Relaxed structures from a DFT study of these cases:
- a layer of atomic F on the Al/Ir-terminated IrAl(110) surface; 5.9 F atoms/nm²
- subsurface interstitial F under the Al/Ir-terminated IrAl(110) surface
- inward diffusion of F at the Al/Ir-terminated IrAl(110) surface
- outward diffusion of F at the Al/Ir-terminated IrAl(110) surface
- the transition state for diffusion of F into the Al/Ir-terminated IrAl(110) surface

They can include metastable forms, forms that only their symmetry keeps from distorting, and reference structures, such as a clean host or a free molecule. Many lattices were held, and may come from another functional. Learned potentials proposed many of the starting structures, and made any amorphous part.

A slab (24 Al, 3 F and 24 Ir atoms), relaxed in rev-vdW-DF2 with the first 16 atoms held:
51
Lattice="7.3646 0 0 -2.4549 6.9434 0 0 0 24.1" pbc="T T F"
Al 3.682 0 5.5
Ir 6.137 0.868 5.5
Al 1.227 1.736 5.5
Ir 3.682 2.604 5.5
Al -1.227 3.472 5.5
Ir 1.227 4.34 5.5
Al 3.682 5.207 5.5
Ir -1.227 6.075 5.5
Al 0 0 7.626
Ir 2.455 0.868 7.626
Al 4.91 1.736 7.626
Ir 0 2.604 7.626
Al 2.455 3.472 7.626
Ir 4.91 4.34 7.626
Al 0 5.207 7.626
Ir 2.455 6.075 7.626
Al 1.227 1.734 9.733
Al -1.227 3.471 9.734
Al 3.684 5.208 9.733
Al 1.228 6.942 9.734
Ir 6.138 0.867 9.758
Ir 3.684 2.603 9.75
Ir 1.227 4.339 9.75
Ir -1.227 6.075 9.758
Al 0.001 -0.001 11.925
Ir 2.452 0.862 11.85
Al 4.92 1.729 11.91
Ir -0.002 2.598 11.85
Al 2.456 3.471 11.886
Ir 4.915 4.344 11.851
Al -0.008 5.214 11.911
Ir 2.461 6.08 11.85
Ir 3.691 2.598 13.911
Ir 1.223 4.344 13.911
Al 3.684 0 13.99
Ir 6.151 0.859 14.033
Al 1.238 1.747 13.999
Al -1.225 3.471 13.99
Al 3.676 5.196 13.999
Ir -1.237 6.083 14.034
Ir 2.557 1.008 15.967
Ir 0.101 2.746 15.967
Ir 4.813 4.194 15.966
Ir 2.353 5.934 15.966
Al 0.003 0 16.333
Al 4.98 1.685 16.349
Al -0.067 5.254 16.35
Al 2.455 3.47 16.899
F 6.208 0.808 17.6
F -1.305 6.116 17.6
F 2.473 3.496 18.59

A slab (24 Al, 3 F and 24 Ir atoms), relaxed in rev-vdW-DF2 with the first 16 atoms held:
51
Lattice="7.3646 0 0 -2.4549 6.9434 0 0 0 24.1" pbc="T T F"
Al 3.682 0 5.5
Ir 6.137 0.868 5.5
Al 1.227 1.736 5.5
Ir 3.682 2.604 5.5
Al -1.227 3.472 5.5
Ir 1.227 4.34 5.5
Al 3.682 5.207 5.5
Ir -1.227 6.075 5.5
Al 0 0 7.626
Ir 2.455 0.868 7.626
Al 4.91 1.736 7.626
Ir 0 2.604 7.626
Al 2.455 3.472 7.626
Ir 4.91 4.34 7.626
Al 0 5.207 7.626
Ir 2.455 6.075 7.626
Al 1.224 1.735 9.735
Al -1.227 3.468 9.735
Al 3.682 5.205 9.733
Al 1.225 6.942 9.733
Ir 6.137 0.867 9.761
Ir 3.687 2.604 9.754
Ir 1.225 4.335 9.752
Ir -1.229 6.08 9.754
Ir 2.447 6.064 11.847
Ir 2.45 0.865 11.852
Al 4.914 1.717 11.919
Ir -0.006 2.594 11.867
Al 2.462 3.451 11.893
Ir 4.909 4.333 11.852
Al -0.022 5.207 11.893
Al 4.891 6.941 11.919
Ir 1.217 4.324 13.915
Al 3.669 0 13.987
Ir 6.113 0.833 14.032
Al 1.214 1.714 14.012
Ir 3.678 2.583 13.975
Al 6.122 3.451 14.012
Al 3.688 5.195 13.987
Ir -1.245 6.064 13.976
Ir 2.34 5.912 15.946
Ir 2.376 0.707 15.984
Ir -0.005 2.597 16.002
Ir 4.785 4.21 15.984
Al 2.389 3.379 16.228
Al -0.065 5.114 16.228
Al 7.361 0 16.55
Al 4.913 1.731 16.55
F 5.827 0.426 17.635
F 3.561 1.705 17.756
F 5.336 5.661 17.755

A slab (24 Al, 3 F and 24 Ir atoms), relaxed in rev-vdW-DF2 with the first 16 atoms held:
51
Lattice="7.3646 0 0 -2.4549 6.9434 0 0 0 24.1" pbc="T T F"
Al 3.682 0 5.5
Ir 6.137 0.868 5.5
Al 1.227 1.736 5.5
Ir 3.682 2.604 5.5
Al -1.227 3.472 5.5
Ir 1.227 4.34 5.5
Al 3.682 5.207 5.5
Ir -1.227 6.075 5.5
Al 0 0 7.626
Ir 2.455 0.868 7.626
Al 4.91 1.736 7.626
Ir 0 2.604 7.626
Al 2.455 3.472 7.626
Ir 4.91 4.34 7.626
Al 0 5.207 7.626
Ir 2.455 6.075 7.626
Al 1.227 1.734 9.733
Ir 3.683 2.602 9.747
Al 6.135 3.472 9.74
Ir 1.226 4.34 9.747
Al 3.683 5.207 9.737
Al 1.229 6.941 9.74
Ir 6.136 0.865 9.75
Ir -1.229 6.073 9.751
Ir 2.452 0.87 11.839
Ir 0.003 2.601 11.839
Al 0.003 0.003 11.914
Al 4.927 1.729 11.91
Al 2.458 3.475 11.892
Ir 4.906 4.344 11.854
Al -0.011 5.221 11.911
Ir 2.462 6.073 11.854
Ir 3.682 2.608 13.916
Ir 1.234 4.34 13.917
Al 3.697 0.009 13.988
Ir 6.151 0.89 13.989
Al 1.219 1.722 14.032
Al -1.222 3.487 13.989
Ir -1.21 6.095 13.99
Al 3.703 5.234 14.061
Ir 2.612 1.046 15.977
Ir 0.119 2.81 15.978
Ir 4.906 4.248 16.02
Ir 2.373 6.041 16.019
Al 5.086 1.664 16.325
Al 2.507 3.542 16.29
Al -0.125 5.347 16.327
F 6.552 1.237 17.626
Al 4.477 6.328 17.582
F -1.012 6.583 17.631
F 4.161 5.897 19.169

A slab (24 Al, 3 F and 24 Ir atoms), relaxed in rev-vdW-DF2 with the first 16 atoms held:
51
Lattice="7.3646 0 0 -2.4549 6.9434 0 0 0 24.1" pbc="T T F"
Al 3.682 0 5.5
Ir 6.137 0.868 5.5
Al 1.227 1.736 5.5
Ir 3.682 2.604 5.5
Al -1.227 3.472 5.5
Ir 1.227 4.34 5.5
Al 3.682 5.207 5.5
Ir -1.227 6.075 5.5
Al 0 0 7.626
Ir 2.455 0.868 7.626
Al 4.91 1.736 7.626
Ir 0 2.604 7.626
Al 2.455 3.472 7.626
Ir 4.91 4.34 7.626
Al 0 5.207 7.626
Ir 2.455 6.075 7.626
Al 3.68 0.001 9.74
Al 1.227 1.735 9.737
Ir 3.684 2.603 9.747
Al -1.226 3.47 9.741
Ir 1.226 4.341 9.747
Al 3.682 5.207 9.733
Ir 6.139 0.87 9.75
Ir -1.226 6.078 9.75
Ir 4.907 4.342 11.839
Ir 2.458 6.073 11.839
Ir 2.449 0.87 11.854
Al 4.922 1.722 11.911
Ir 0.005 2.599 11.854
Al 2.452 3.468 11.892
Al -0.017 5.214 11.91
Al 4.908 6.94 11.914
Ir 3.677 2.605 13.917
Ir 1.229 4.335 13.916
Ir 6.122 0.85 13.989
Al 6.133 3.456 13.989
Al 3.692 5.223 14.034
Ir -1.239 6.055 13.988
Al 1.215 6.935 13.988
Al 1.209 1.709 14.062
Ir 2.543 0.905 16.019
Ir 0.008 2.696 16.02
Ir 4.793 4.134 15.978
Ir 2.298 5.9 15.979
Al 5.04 1.599 16.329
Al 2.406 3.405 16.288
Al -0.173 5.28 16.325
F 5.926 0.369 17.639
Al 0.435 0.623 17.586
F -1.641 5.715 17.621
F 0.774 1.044 19.17

A slab (24 Al, 3 F and 24 Ir atoms), relaxed in rev-vdW-DF2 with the first 16 atoms held:
51
Lattice="7.3646 0 0 -2.4549 6.9434 0 0 0 24.1" pbc="T T F"
Al 3.682 0 5.5
Ir 6.137 0.868 5.5
Al 1.227 1.736 5.5
Ir 3.682 2.604 5.5
Al -1.227 3.472 5.5
Ir 1.227 4.34 5.5
Al 3.682 5.207 5.5
Ir -1.227 6.075 5.5
Al 0 0 7.626
Ir 2.455 0.868 7.626
Al 4.91 1.736 7.626
Ir 0 2.604 7.626
Al 2.455 3.472 7.626
Ir 4.91 4.34 7.626
Al 0 5.207 7.626
Ir 2.455 6.075 7.626
Ir 6.147 0.856 9.746
Al 1.232 1.743 9.745
Ir 3.686 2.606 9.743
Al 6.131 3.48 9.744
Ir 1.228 4.345 9.743
Ir -1.242 6.081 9.745
Al 1.237 6.94 9.745
Al 3.68 5.205 9.754
Ir 2.467 0.863 11.823
Ir -0.009 2.614 11.823
Al 0.02 0.029 11.933
Al 4.974 1.692 11.854
Al 2.457 3.475 11.91
Ir 4.889 4.347 11.897
Al -0.064 5.254 11.854
Ir 2.468 6.058 11.897
Ir 3.814 2.431 13.831
Ir 1.017 4.407 13.832
Ir 6.252 0.987 14.049
Al 1.272 1.801 14.044
Ir -1.156 6.225 14.049
Al 6.072 3.572 14.072
Al 3.856 5.455 14.149
Al 1.342 6.916 14.072
F 2.895 4.1 14.949
Ir 2.695 1.207 16.023
Ir 0.237 2.945 16.024
Ir 5.175 4.538 16.198
Ir 2.551 6.396 16.198
Al 5.139 1.979 16.492
Al 0.152 5.504 16.506
Al 0.166 0.225 16.552
Al 2.639 3.733 16.8
F 6.649 1.354 17.791
F -0.906 6.693 17.789

A slab (24 Al, 3 F and 24 Ir atoms), relaxed in rev-vdW-DF2 with the first 16 atoms held:
51
Lattice="7.3646 0 0 -2.4549 6.9434 0 0 0 24.1" pbc="T T F"
Al 3.682 0 5.5
Ir 6.137 0.868 5.5
Al 1.227 1.736 5.5
Ir 3.682 2.604 5.5
Al -1.227 3.472 5.5
Ir 1.227 4.34 5.5
Al 3.682 5.207 5.5
Ir -1.227 6.075 5.5
Al 0 0 7.626
Ir 2.455 0.868 7.626
Al 4.91 1.736 7.626
Ir 0 2.604 7.626
Al 2.455 3.472 7.626
Ir 4.91 4.34 7.626
Al 0 5.207 7.626
Ir 2.455 6.075 7.626
Al 1.229 1.734 9.735
Ir 3.684 2.604 9.747
Al -1.226 3.471 9.732
Al 3.68 5.207 9.734
Al 1.227 6.941 9.735
Ir 6.139 0.864 9.75
Ir 1.224 4.34 9.757
Ir -1.224 6.077 9.757
Ir 0.003 2.608 11.847
Ir 4.908 4.335 11.839
Ir 2.461 0.871 11.854
Al 4.912 1.729 11.892
Al 2.441 3.476 11.904
Al -0.006 5.209 11.934
Ir 2.448 6.065 11.856
Al -2.442 6.93 11.908
Ir 6.136 0.865 13.912
Ir 3.673 2.61 13.927
Al 1.225 1.705 13.989
Al 6.131 3.47 13.99
Ir 1.226 4.325 14.038
Al 3.692 5.212 13.992
Ir -1.222 6.042 14.003
Al 1.224 6.939 14.018
Ir -0.101 2.444 15.94
Ir 2.428 0.891 15.993
Ir 4.799 4.204 15.972
Ir 2.595 6.173 15.979
Al 4.834 1.713 16.319
Al 2.403 3.453 16.324
Al 0.087 5.236 16.354
Al 0.02 0.021 16.982
F 1.154 4.199 17.585
F -1.292 5.433 17.608
F 7.008 0.434 18.581

A slab (24 Al, 3 F and 24 Ir atoms), relaxed in rev-vdW-DF2 with the first 16 atoms held:
51
Lattice="7.3646 0 0 -2.4549 6.9434 0 0 0 24.1" pbc="T T F"
Al 3.682 0 5.5
Ir 6.137 0.868 5.5
Al 1.227 1.736 5.5
Ir 3.682 2.604 5.5
Al -1.227 3.472 5.5
Ir 1.227 4.34 5.5
Al 3.682 5.207 5.5
Ir -1.227 6.075 5.5
Al 0 0 7.626
Ir 2.455 0.868 7.626
Al 4.91 1.736 7.626
Ir 0 2.604 7.626
Al 2.455 3.472 7.626
Ir 4.91 4.34 7.626
Al 0 5.207 7.626
Ir 2.455 6.075 7.626
Al 3.673 0.002 9.744
Ir 6.152 0.862 9.745
Ir 3.682 2.598 9.742
Al -1.221 3.462 9.744
Ir 1.223 4.336 9.743
Al 3.678 5.2 9.744
Ir -1.236 6.086 9.745
Al 1.23 1.737 9.753
Ir 4.92 4.328 11.821
Ir 2.444 6.08 11.822
Ir 2.442 0.883 11.896
Al 4.976 1.688 11.854
Ir 0.022 2.594 11.895
Al 2.454 3.467 11.906
Al -0.063 5.251 11.854
Al 4.891 6.913 11.934
Ir 3.89 2.538 13.827
Ir 1.102 4.509 13.827
Ir 6.066 0.717 14.05
Al 3.641 5.141 14.044
Ir -1.339 5.953 14.05
Al 3.571 0.025 14.07
Al 1.055 1.485 14.149
Al -1.16 3.369 14.07
F 2.013 2.839 14.954
Ir 4.675 3.993 16.022
Ir 2.217 5.731 16.022
Ir 2.364 0.544 16.197
Ir -0.266 2.403 16.198
Al 4.763 1.432 16.503
Al -0.229 4.961 16.499
Al 4.749 6.711 16.551
Al 2.274 3.205 16.803
F 5.832 0.239 17.79
F -1.72 5.582 17.791

A slab (24 Al, 3 F and 24 Ir atoms), relaxed in rev-vdW-DF2 with the first 16 atoms held:
51
Lattice="7.3646 0 0 -2.4549 6.9434 0 0 0 24.1" pbc="T T F"
Al 3.682 0 5.5
Ir 6.137 0.868 5.5
Al 1.227 1.736 5.5
Ir 3.682 2.604 5.5
Al -1.227 3.472 5.5
Ir 1.227 4.34 5.5
Al 3.682 5.207 5.5
Ir -1.227 6.075 5.5
Al 0 0 7.626
Ir 2.455 0.868 7.626
Al 4.91 1.736 7.626
Ir 0 2.604 7.626
Al 2.455 3.472 7.626
Ir 4.91 4.34 7.626
Al 0 5.207 7.626
Ir 2.455 6.075 7.626
Ir 6.147 0.856 9.744
Al 1.233 1.744 9.745
Ir 3.688 2.608 9.743
Al 6.13 3.482 9.745
Ir 1.229 4.347 9.743
Ir -1.241 6.082 9.745
Al 1.239 6.941 9.748
Al 3.68 5.206 9.756
Ir 2.468 0.868 11.823
Ir -0.009 2.617 11.816
Al 0.024 0.026 11.925
Al 4.972 1.694 11.853
Al 2.451 3.48 11.907
Ir 4.889 4.348 11.899
Al -0.062 5.255 11.857
Ir 2.467 6.058 11.905
Ir 3.812 2.44 13.832
Ir 1.009 4.397 13.842
Ir 6.253 0.991 14.012
Al 1.269 1.798 14.05
Ir -1.148 6.225 14.037
Al 6.072 3.582 14.082
Al 1.355 6.912 14.087
Al 3.867 5.46 14.166
F 2.872 4.117 14.958
Ir 2.691 1.179 16.015
Ir 0.223 2.905 16.046
Ir 5.168 4.588 16.208
Ir 2.642 6.442 16.219
Al 5.083 2.028 16.328
Al 0.222 5.455 16.505
Al 0.246 0.205 16.679
Al 2.646 3.719 16.799
F -0.661 6.572 17.81
F -0.27 1.344 17.942

A slab (24 Al, 3 F and 24 Ir atoms), relaxed in rev-vdW-DF2 with the first 16 atoms held:
51
Lattice="7.3646 0 0 -2.4549 6.9434 0 0 0 24.1" pbc="T T F"
Al 3.682 0 5.5
Ir 6.137 0.868 5.5
Al 1.227 1.736 5.5
Ir 3.682 2.604 5.5
Al -1.227 3.472 5.5
Ir 1.227 4.34 5.5
Al 3.682 5.207 5.5
Ir -1.227 6.075 5.5
Al 0 0 7.626
Ir 2.455 0.868 7.626
Al 4.91 1.736 7.626
Ir 0 2.604 7.626
Al 2.455 3.472 7.626
Ir 4.91 4.34 7.626
Al 0 5.207 7.626
Ir 2.455 6.075 7.626
Al 1.231 1.731 9.742
Al -1.229 3.474 9.748
Ir 1.223 4.346 9.707
Al 3.685 5.202 9.746
Al 1.22 6.941 9.749
Ir 6.137 0.86 9.755
Ir 3.687 2.595 9.757
Ir -1.236 6.079 9.764
Ir 0.021 2.594 11.831
Ir 2.465 0.868 11.88
Al 4.952 1.702 11.946
Al 2.423 3.489 11.855
Ir 4.907 4.32 11.883
Al -0.018 5.207 11.887
Ir 2.455 6.065 11.852
Al 7.334 0.019 11.989
Ir 3.487 2.719 13.94
Ir 1.174 4.345 13.946
F 5.51 1.492 14
Al 1.088 1.689 14.048
Al 6.147 3.407 14.023
Al 3.674 5.348 14.012
Ir -1.218 6.069 14.026
Al 1.257 6.911 14.005
Ir 2.548 0.957 16.002
Ir 4.856 4.263 15.972
Ir 2.377 5.981 16.039
Ir 0.044 2.727 16.099
Ir 7.164 0.119 16.169
Al 2.446 3.476 16.262
Al 5.027 1.647 16.449
Al -0.174 5.332 16.547
Al 1.285 0.478 18.108
F -0.528 5.716 18.364
F 1.109 1.183 19.604

A slab (24 Al, 3 F and 24 Ir atoms), relaxed in rev-vdW-DF2 with the first 16 atoms held:
51
Lattice="7.3646 0 0 -2.4549 6.9434 0 0 0 24.1" pbc="T T F"
Al 3.682 0 5.5
Ir 6.137 0.868 5.5
Al 1.227 1.736 5.5
Ir 3.682 2.604 5.5
Al -1.227 3.472 5.5
Ir 1.227 4.34 5.5
Al 3.682 5.207 5.5
Ir -1.227 6.075 5.5
Al 0 0 7.626
Ir 2.455 0.868 7.626
Al 4.91 1.736 7.626
Ir 0 2.604 7.626
Al 2.455 3.472 7.626
Ir 4.91 4.34 7.626
Al 0 5.207 7.626
Ir 2.455 6.075 7.626
Ir 3.688 2.583 9.733
Al 6.135 3.462 9.75
Ir 1.206 4.337 9.733
Al 3.68 5.204 9.744
Al 1.22 6.938 9.75
Ir 6.15 0.864 9.757
Al 1.219 1.723 9.759
Ir -1.234 6.086 9.757
Al 2.432 3.439 11.767
Ir 4.893 4.292 11.846
Ir 2.417 6.043 11.846
Ir 2.452 0.86 11.913
Al 4.933 1.675 11.898
Ir -0.006 2.597 11.913
Al -0.064 5.208 11.898
Al 4.882 6.903 11.952
F 2.671 3.777 13.655
Ir 6.118 0.698 14.086
Al 1.123 1.586 14.073
Ir 3.898 2.184 14.09
Al 5.997 3.368 14.064
Ir 0.761 4.401 14.09
Ir -1.379 5.999 14.087
Al 1.178 6.776 14.063
Al 3.696 5.224 14.212
Ir 2.392 0.776 16.077
Ir -0.063 2.513 16.078
Ir 4.676 3.94 16.116
Ir 2.157 5.72 16.115
Al 4.866 1.444 16.458
Al -0.258 5.067 16.461
Al 4.862 6.872 16.471
Al 2.293 3.241 16.634
F 5.906 0.321 17.709
F -1.66 5.673 17.711

A slab (24 Al, 3 F and 24 Ir atoms), relaxed in rev-vdW-DF2 with the first 16 atoms held:
51
Lattice="7.3646 0 0 -2.4549 6.9434 0 0 0 24.1" pbc="T T F"
Al 3.682 0 5.5
Ir 6.137 0.868 5.5
Al 1.227 1.736 5.5
Ir 3.682 2.604 5.5
Al -1.227 3.472 5.5
Ir 1.227 4.34 5.5
Al 3.682 5.207 5.5
Ir -1.227 6.075 5.5
Al 0 0 7.626
Ir 2.455 0.868 7.626
Al 4.91 1.736 7.626
Ir 0 2.604 7.626
Al 2.455 3.472 7.626
Ir 4.91 4.34 7.626
Al 0 5.207 7.626
Ir 2.455 6.075 7.626
Al 1.211 1.757 9.704
Ir -1.259 6.033 9.696
Al 1.253 6.935 9.706
Ir 6.143 0.885 9.767
Ir 3.69 2.611 9.788
Al -1.228 3.491 9.776
Ir 1.241 4.353 9.758
Al 3.702 5.213 9.775
Ir 2.315 0.673 11.636
Al 5.061 1.817 11.914
Ir 0.096 2.641 11.912
Al 2.488 3.628 11.887
Ir 2.456 6.171 11.921
Al 7.324 0.041 11.973
Ir 4.961 4.413 11.968
Al 0.038 5.188 11.964
F 3.32 2.095 12.82
Ir 1.402 4.414 14.04
Ir -1.118 6.235 14.019
Ir 6.163 1.073 14.093
Al 3.786 0.032 14.157
Al 1.192 1.84 14.197
Al -1.044 3.686 14.18
Al 3.821 5.456 14.182
Ir 4.008 3.028 14.556
Ir 2.579 1.075 16.104
Ir 0.237 2.962 16.181
Ir 2.596 6.305 16.154
Ir 5.074 4.623 16.344
Al 0.182 5.483 16.389
Al 5.046 1.932 16.647
Al 2.606 3.736 16.566
Al 0.131 0.311 16.827
F 6.438 1.538 17.935
F -1.872 6.12 18.124

A slab (24 Al, 3 F and 24 Ir atoms), relaxed in rev-vdW-DF2 with the first 16 atoms held:
51
Lattice="7.3646 0 0 -2.4549 6.9434 0 0 0 24.1" pbc="T T F"
Al 3.682 0 5.5
Ir 6.137 0.868 5.5
Al 1.227 1.736 5.5
Ir 3.682 2.604 5.5
Al -1.227 3.472 5.5
Ir 1.227 4.34 5.5
Al 3.682 5.207 5.5
Ir -1.227 6.075 5.5
Al 0 0 7.626
Ir 2.455 0.868 7.626
Al 4.91 1.736 7.626
Ir 0 2.604 7.626
Al 2.455 3.472 7.626
Ir 4.91 4.34 7.626
Al 0 5.207 7.626
Ir 2.455 6.075 7.626
Ir 6.11 0.858 9.739
Al 1.227 1.735 9.741
Ir 3.689 2.614 9.737
Ir 1.234 4.349 9.737
Ir -1.228 6.047 9.74
Al 6.112 3.476 9.751
Al 3.662 5.179 9.771
Al 1.239 6.921 9.751
Al 4.853 6.866 11.731
Ir 2.499 0.823 11.781
Ir -0.058 2.631 11.782
Al 2.408 3.407 11.918
Ir 4.862 4.294 11.946
Ir 2.426 6.016 11.945
Al 4.924 1.637 11.999
Al -0.1 5.189 11.998
F 0.297 0.42 13.424
Ir 3.56 2.448 13.981
Ir 1.117 4.176 13.981
Al 6.067 3.119 14.063
Al 0.914 6.764 14.064
Al 1.232 1.749 14.178
Al 3.541 5.013 14.156
Ir 5.645 0.589 14.488
Ir -1.331 5.521 14.491
Ir 2.267 0.608 16.141
Ir -0.19 2.346 16.142
Ir 4.576 3.774 16.165
Ir 2.024 5.579 16.164
Al 2.2 3.12 16.557
Al 4.705 6.662 16.622
Al 4.671 1.318 16.679
Al -0.321 4.847 16.683
F 5.784 0.23 17.873
F -1.717 5.536 17.875

A slab (24 Al, 3 F and 24 Ir atoms), relaxed in rev-vdW-DF2 with the first 16 atoms held:
51
Lattice="7.3646 0 0 -2.4549 6.9434 0 0 0 24.1" pbc="T T F"
Al 3.682 0 5.5
Ir 6.137 0.868 5.5
Al 1.227 1.736 5.5
Ir 3.682 2.604 5.5
Al -1.227 3.472 5.5
Ir 1.227 4.34 5.5
Al 3.682 5.207 5.5
Ir -1.227 6.075 5.5
Al 0 0 7.626
Ir 2.455 0.868 7.626
Al 4.91 1.736 7.626
Ir 0 2.604 7.626
Al 2.455 3.472 7.626
Ir 4.91 4.34 7.626
Al 0 5.207 7.626
Ir 2.455 6.075 7.626
Al 3.686 0.001 9.749
Al 1.224 1.743 9.743
Ir 3.689 2.605 9.706
Al -1.224 3.466 9.747
Al 3.677 5.208 9.746
Ir 6.144 0.861 9.763
Ir 1.22 4.346 9.757
Ir -1.229 6.076 9.754
Ir 2.447 0.891 11.834
Ir 4.903 4.334 11.849
Al 4.904 1.737 11.872
Ir 0.004 2.624 11.879
Al 2.479 3.456 11.868
Ir 2.433 6.062 11.881
Al -0.046 5.236 11.958
Al -2.408 6.911 11.964
Ir 6.112 0.874 13.93
Ir 3.711 2.561 13.966
Al 6.118 3.515 14.038
Ir 1.411 4.193 13.973
Al 3.837 5.255 14.015
F -0.429 5.67 13.975
Al 1.146 6.91 14.022
Al 1.202 1.578 14.05
Ir 0.063 2.75 16.023
Ir 2.378 5.984 15.982
Ir 2.533 0.972 16.105
Ir 4.873 4.317 16.067
Al 5.079 1.643 16.236
Ir -2.447 6.927 16.212
Al 2.5 3.471 16.284
Al -0.121 5.304 16.762
Al 1.241 0.45 18.259
F -0.361 5.789 18.571
F 1.056 1.242 19.708

A slab (24 Al, 3 F and 24 Ir atoms), relaxed in rev-vdW-DF2 with the first 16 atoms held:
51
Lattice="7.3646 0 0 -2.4549 6.9434 0 0 0 24.1" pbc="T T F"
Al 3.682 0 5.5
Ir 6.137 0.868 5.5
Al 1.227 1.736 5.5
Ir 3.682 2.604 5.5
Al -1.227 3.472 5.5
Ir 1.227 4.34 5.5
Al 3.682 5.207 5.5
Ir -1.227 6.075 5.5
Al 0 0 7.626
Ir 2.455 0.868 7.626
Al 4.91 1.736 7.626
Ir 0 2.604 7.626
Al 2.455 3.472 7.626
Ir 4.91 4.34 7.626
Al 0 5.207 7.626
Ir 2.455 6.075 7.626
Al 3.68 0.001 9.741
Al 1.227 1.735 9.737
Ir 3.684 2.602 9.747
Al -1.226 3.47 9.741
Ir 1.226 4.341 9.747
Al 3.682 5.207 9.733
Ir 6.139 0.869 9.751
Ir -1.226 6.078 9.751
Ir 4.907 4.341 11.839
Ir 2.458 6.073 11.839
Ir 2.448 0.87 11.855
Al 4.922 1.722 11.91
Ir 0.005 2.598 11.855
Al 2.452 3.468 11.889
Al -0.017 5.214 11.911
Al 4.908 6.939 11.915
Ir 3.677 2.602 13.914
Ir 1.23 4.333 13.915
Ir 6.121 0.849 13.989
Al 6.133 3.457 13.987
Al 3.693 5.221 14.034
Ir -1.24 6.054 13.991
Al 1.214 6.933 13.988
Al 1.208 1.709 14.063
Ir 2.541 0.906 16.019
Ir 0.005 2.7 16.018
Ir 4.797 4.132 15.978
Ir 2.299 5.897 15.977
Al 5.037 1.596 16.322
Al 2.409 3.402 16.288
Al -0.175 5.287 16.331
F 5.94 0.355 17.616
Al 0.447 0.621 17.587
F -1.617 5.715 17.647
F 0.723 1.094 19.169

A slab (24 Al, 3 F and 24 Ir atoms), relaxed in rev-vdW-DF2 with the first 16 atoms held:
51
Lattice="7.3646 0 0 -2.4549 6.9434 0 0 0 24.1" pbc="T T F"
Al 3.682 0 5.5
Ir 6.137 0.868 5.5
Al 1.227 1.736 5.5
Ir 3.682 2.604 5.5
Al -1.227 3.472 5.5
Ir 1.227 4.34 5.5
Al 3.682 5.207 5.5
Ir -1.227 6.075 5.5
Al 0 0 7.626
Ir 2.455 0.868 7.626
Al 4.91 1.736 7.626
Ir 0 2.604 7.626
Al 2.455 3.472 7.626
Ir 4.91 4.34 7.626
Al 0 5.207 7.626
Ir 2.455 6.075 7.626
Al 3.683 0.002 9.735
Al 1.23 1.736 9.734
Al 6.136 3.472 9.732
Ir 1.226 4.339 9.747
Al 3.681 5.209 9.735
Ir -1.228 6.08 9.75
Ir 6.133 0.866 9.758
Ir 3.686 2.603 9.756
Ir 0 2.606 11.839
Ir 4.908 4.335 11.847
Al 7.351 0.012 11.908
Ir 2.462 0.877 11.854
Al 4.915 1.733 11.934
Al 2.469 3.466 11.904
Al -0.003 5.213 11.892
Ir 2.448 6.071 11.854
Ir 1.234 4.33 13.927
Ir -1.226 6.077 13.91
Al 3.687 0.002 14.018
Ir 6.128 0.896 14.004
Al 1.216 1.728 13.989
Ir 3.679 2.612 14.035
Al -1.225 3.471 13.992
Al 3.685 5.235 13.989
Ir 4.997 4.48 15.944
Ir 2.298 0.746 15.975
Ir 0.108 2.726 15.97
Ir 2.475 6.039 15.992
Al 4.823 1.708 16.347
Al 2.503 3.482 16.331
Al 0.068 5.211 16.326
Al 4.89 6.902 16.997
F 6.186 1.468 17.612
F 3.667 2.621 17.595
F -2.12 6.46 18.594
